At the HSE06+BSE level, SrCaZr2O6 in Imm2 (on the lattice of SrCaTi2O6) shows a n at 589 nm including e–h interaction of 2.095.
At the HSE06+BSE level, Na2SrO2 in P-3m1, no. 164 shows a n at 589 nm including e–h interaction of 1.959.